Simulation summary

[HSE06] SrY2Te4 [Cmcm], (110) surface, 8.3 Å film: theoretical band gap Eg = 2.39 eV
[PBEsol] CuZn2P2O8 (001) surface [P-1], 18.4 Å slab: electron affinity χ = 6.36 eV